Computed values

## BiInTe2 [R-3m]
r2SCAN+rVV10 results
shear modulus: 24 GPa
Young's modulus: 60 GPa

## ThHg2Sn [P4/mmm], (113) surface
r2SCAN results
work function: 3.66 eV

## Ag2MgGeO4 [Pc], (101) surface
r2SCAN results
remark: may be polar
surface energy: 0.96 J/m2

## TlSe-type In0.5Ga0.5Se
r2SCAN results
formation energy: -0.59 eV/atom

## ordered Cs0.75Na0.25Pb [Cmcm], (010) surface
r2SCAN results
surface energy: 0.19 J/m2

## ZnVAs2S6 [C2]
spin-polarised G₀W₀@HSE06 (with r2SCAN+U's spin-orbit coupling added) results
splitting of the conduction edge between the spins by G0W0 from HSE06 with spin-orbit coupling: 0.00 eV
band gap by G0W0 from HSE06 with spin-orbit coupling: 1.67 eV
margin from the conduction edge up to the lowest empty d level by G0W0 from HSE06 with spin-orbit coupling: 2.74 eV

## MgMn2 [P63/mmc]
r2SCAN results
volume: 16.9 Å³/atom

## V3Zn2N [P4132]
r2SCAN results
density: 7.13 g/cm³
energy above competing phases: -40 meV/atom
cohesive energy: 4.27 eV/atom
states at Fermi level: 0.27 per eV per atom